formula, case, functional, remark, result
bare RuAl(110), "surface Ru atom (bonded to 6 Al and 4 Ru, and to 2 C of the adsorbate; 0.2 Å above the adsorbate-free surface's top heavy atom) beside reacted tricarbonyl(2,3-dimethylbutadiene)ruthenium (split into C8H10O2Ru (on Al and Ru) and CO (on Ru)), coverage 1.00 per nm²", r²SCAN ΔSCF on r²SCAN+rVV10 geometries, "its lab check passed, but had no case like this; other products may be lower", XPS chemical shift of Ru 3d5/2 from the substrate component 0.72 eV; Ru 3d5/2 initial-state shift vs. the substrate line 0.63 eV; final-state (screening) contribution to the Ru 3d5/2 binding energy shift from the substrate line 0.09 eV
a-SiO2 with an OH site density of 4.1 sites/nm², "reaction O-H* + Hf(NMe2)4 → O-Hf(NMe2)3* + HNMe2 (Hf(NMe2)4 = tetrakis(dimethylamido)hafnium) at a full inhibitor layer of 1,2,4-triazole (bound by triazole + OH* → C2H2N3* + H2O; 3.4 per nm²), less one molecule per cell,, 1.45 nm² cell, gas at 10 Pa", transition-state theory on HSE06-D3(BJ)//r²SCAN+rVV10, "not checked against measurements; from a constrained structure, not a true saddle; one patch of a glass that a learned potential made; the slab has a lower form; with estimated vibrations", "log10(r_net / s⁻¹) per site at 150 °C, competing reactions neglected 4.1; log10(r_net / s⁻¹) per site at 250 °C, competing reactions neglected 4.1; log10(r_net / s⁻¹) per site at 350 °C, competing reactions neglected 3.9"
dimerized Si(100)-(2×1) surface saturated with one H atom per dimer atom, "MoCl5 adsorbed on a full inhibitor layer of butylphosphonic acid (bound by BuPO3H2 + H* → PC4H10O3* + H2; 5.1 per nm²), less one molecule per cell,, 1.18 nm² cell", rev-vdW-DF2//r²SCAN+rVV10, not checked against measurements, E_ads of the molecule (negative = bound) -0.64 eV
"stepped 4H-SiC(0001) surface with bilayer steps, H-terminated except at the reaction site", "reaction Al(CH3)3(g) → Al(CH3)2* + CH3* (dissociative adsorption) at two neighbouring atoms of a step's edge (bare C and bare C), 2.62 nm² cell", RPBE//r²SCAN+rVV10, r2SCAN+rVV10 missed its lab check on barriers; a barrierless path may exist; a lower path may exist; a spin crossing wasn't calculated; its electronic state is in doubt, "activation barrier from the adsorbed state 1.14 eV; E_TS − E(separated reactants) 1.34 eV; reverse reaction barrier 3.29 eV; E_a,overall (largest energy increase from any state to a later one) 1.34 eV"